Simulation summary

At the revTPSS level, LaHfNO2 (Pmma) shows a harmonic average of the effective mass of holes over crystal directions of 0.575 mₑ. According to MACE-MPA-0 (machine-learned potential), SnSrSe₃ (Pnma) has a formation energy of -0.94 eV atom⁻¹. According to revPBE, Ta₂AlLuO₈ (P2) has a mean atomic volume of 11.8 Å³ per atom. At the GFN1-xTB (tight binding) level, B₃N₂P (Imm2) (-1.6% uniaxial strain along [100]) (remark: doubtful) shows a harmonic average of the effective mass of holes over crystal directions of 0.473 mₑ.